{"formula": "clean Cu(110) surface after addition of 11.2 Cl/nm²", "case": "recoil ejection of Cl from the surface, 4.817 eV Cl recoil perpendicular to and away from the surface, outermost site, 2 Cl–Cu surface bonds, cell area 0.72 nm², 0 K, one run", "xc": "r²SCAN molecular dynamics", "Cl kinetic energy perpendicular to the surface at 10.17 fs [eV]": 4.33, "Cl kinetic energy perpendicular to the surface at 21.81 fs [eV]": 3.39, "Cl kinetic energy perpendicular to the surface at 34.98 fs [eV]": 2.53, "Cl kinetic energy perpendicular to the surface at 49.89 fs [eV]": 1.89, "Cl kinetic energy perpendicular to the surface at 66.52 fs [eV]": 1.45, "Cl kinetic energy perpendicular to the surface at 84.66 fs [eV]": 1.20}
{"formula": "α-Al2O3(0001) (initially bare) modified by replacing O with 2 Cl, 2.9 nm⁻²", "case": "recoil ejection of Cl from the surface, Cl atom 0.24 Å below the topmost atom, with 2 Cl-Al bonds to the surface, 7.816 eV recoil along the outward surface normal, 1.37 nm² cell, 0 K, single trajectory", "xc": "r²SCAN molecular dynamics", "remark": "the fragment may still share charge with the slab where its flight was stopped", "Cl kinetic energy perpendicular to the surface at 82.37 fs [eV]": 1.76}